At the r2SCAN+D3(BJ)-ATM level, Bi substituting for Mg in Li2MgBr4 [Cmmm] (1 in 8) (remark: doubtful: differences from other cells or methods may come from unequal k-meshes, smearings or other settings) shows a largest single-site spin moment (m_max) of 0.427 μB. According to TM, Gd2SnS5 [Pbam] has a largest single-site spin moment (m_max) of 6.751 μB. According to hybrid DFT (HSE06), the (001) surface plane of monoclinic nickel(II) metavanadate (NiV2O6) [C2/c] (8.0 Å thick film) has a largest single-site spin moment (m_max) of 1.749 μB. At the r2SCAN+D3(BJ)-ATM level, monoclinic Ti3MoS4Se2Te2 [Cm] shows a largest single-site spin moment (m_max) of 0.976 μB. According to PBEsol+SOC, rhombohedral LiFeTi2O6 [R3] (remark: not the ground state) has a largest single-site spin moment (m_max) of 3.932 μB and a largest orbital moment magnitude on any atom of 0.018 μB. At the DD-RSH-CAM level, a neutral Cs vacancy in CsCdCl2Br [P4/mmm] (40-atom cell) shows a largest single-site spin moment (m_max) of 0.055 μB. According to PBEsol+U+D4, a sheet of UO2Cl has a largest single-site spin moment (m_max) of 0.842 μB. At the LDA+U level, MgMn4O8 [C2] shows a largest single-site spin moment (m_max) of 3.715 μB. At the DFT-PBEsol level, the (100) surface plane of orthorhombic K2AgVSe4 [Fddd] (7.3 Å thick film) shows a largest single-site spin moment (m_max) of 1.958 μB. According to r2SCAN+rVV10, V2OH2F2 [C2/c] has a largest single-site spin moment (m_max) of 1.557 μB. At the DFT (r2SCAN) level, tetragonal Fe3Co3Pt [I4mm] (remark: doubtful: the cells may differ in a second way, such as a distortion that only some of them made, so their differences needn't come from the stated change) shows a largest single-site spin moment (m_max) of 3.129 μB. At the optPBE-vdW level, the (11-20) surface plane of rhombohedral potassium hexafluoroosmate(V) (KOsF6) [R-3] (3.8 Å thick film) shows a largest single-site spin moment (m_max) of 2.196 μB.